Computed values

| compound | space group | case | theory | remark | result |
|---|---|---|---|---|---|
| L12 Ni3Mn | Pm-3m | on the lattice of Ni3Pd | PBEsol | doubtful | ⟨v_F⟩ 2.272 10⁵ m/s |
| Pt-Au compound Pt3Au | Cmmm | - | r2SCAN | doubtful | ⟨v_F⟩ 3.893 10⁵ m/s |
| NiAl3 | Pmmm | - | r2SCAN | doubtful | ⟨v_F⟩ 7.355 10⁵ m/s |
| NiAs-type ScTe | P63/mmc | +3% uniaxial strain along [11-20], other dimensions held | PBEsol | doubtful | ⟨v_F⟩ 2.952 10⁵ m/s |
| VRh2Pt | P4/mmm | - | PBEsol | - | ⟨v_F⟩ 3.042 10⁵ m/s; Hill shear modulus 164.1 GPa; Young's modulus (Voigt–Reuss–Hill average) 413.8 GPa; second-order elastic constant C11 452.4 GPa; second-order elastic constant C12 198.4 GPa; second-order elastic constant C13 208.7 GPa |
| Co-Mo compound CoMo | Pm-3m | - | PBEsol | not the ground state; doubtful | ⟨v_F⟩ 3.002 10⁵ m/s |
| Ca-Ti-Pd compound CaTiPd2 | P4/mmm | at the lattice parameters of CaTiNi2 | HSE12 | doubtful | ⟨v_F⟩ 4.675 10⁵ m/s |
| silver indium selenide AgInSe2 | P3m1 | - | r2SCAN+SOC | doubtful | ⟨v_F⟩ 2.621 10⁵ m/s |
| Mo-Ni-Cu compound MoNi2Cu | P4/mmm | - | r2SCAN | doubtful | ⟨v_F⟩ 3.630 10⁵ m/s |
| Ca-Ag-Sn compound Ca2AgSn | P4/mmm | - | PBEsol | doubtful | ⟨v_F⟩ 6.941 10⁵ m/s |
| Pd-Ag-Sn compound Pd2AgSn | P4/mmm | at the lattice parameters of Au2AgSn | OFR2 | doubtful | ⟨v_F⟩ 6.939 10⁵ m/s |
| Ti-Sn compound Ti3Sn | Pm-3m | +1% axial strain along [111] at fixed cross-section | r2SCAN | doubtful | ⟨v_F⟩ 1.874 10⁵ m/s |
| Ta-Cu-Al compound TaCu2Al | Fm-3m | - | HSE06 | - | ⟨v_F⟩ 5.197 10⁵ m/s; Hill shear modulus 50.69 GPa; Young's modulus (Voigt–Reuss–Hill average) 138.1 GPa; second-order elastic constant C11 202.4 GPa; second-order elastic constant C12 149.2 GPa; second-order elastic constant C44 77.84 GPa |
| Ta-Mo-Ga compound Ta2MoGa | P4/mmm | - | HSEsol | doubtful | ⟨v_F⟩ 4.620 10⁵ m/s |
| Sr-Li-Cu compound SrLiCu2 | R-3m | - | HSE06 | - | ⟨v_F⟩ 7.224 10⁵ m/s |
| Sc-Ag-Zn-Al compound ScAgZnAl | F-43m | (001) plane strained biaxially by +1% | PBEsol | - | ⟨v_F⟩ 7.807 10⁵ m/s; strain energy per atom 0.634 meV atom⁻¹; average in-plane stress (σ_xx + σ_yy)/2 (tensile > 0) 0.709 GPa |
| dhcp Pd | P63/mmc | - | BEEF-vdW | - | ⟨v_F⟩ 2.110 10⁵ m/s; energy relative to fcc 12.83 meV atom⁻¹ |
| Zr-Ag-Al compound Zr2AgAl | P4/mmm | uniaxial strain ε = +1.5% along [110] | r2SCAN | - | ⟨v_F⟩ 3.586 10⁵ m/s; strain energy per atom 1.191 meV atom⁻¹; σ_uniaxial (tensile > 0) 1.516 GPa |
| LaYNiCu | Amm2 | - | PBEsol | doubtful | ⟨v_F⟩ 2.998 10⁵ m/s |
| calcium tin antimonide CaSn2Sb | P4/mmm | - | PBEsol | doubtful | ⟨v_F⟩ 6.988 10⁵ m/s |
| hcp Ca | - | - | TPSS | - | ⟨v_F⟩ 3.711 10⁵ m/s |
| W-Ru-Cu compound WRu2Cu | P4/mmm | at the lattice parameters of WPt2Cu | LDA | doubtful | ⟨v_F⟩ 3.647 10⁵ m/s |
| Ca2PdPt | Fm-3m | - | PBEsol | doubtful | ⟨v_F⟩ 5.363 10⁵ m/s |
| Pd-Pt-Sn compound Pd2PtSn | P4/mmm | biaxially strained by -4.5% in the (001) plane, cell otherwise fixed | PBEsol | - | ⟨v_F⟩ 2.783 10⁵ m/s; strain energy per atom 103.0 meV atom⁻¹; average in-plane stress (σ_xx + σ_yy)/2 (tensile > 0) -26.29 GPa |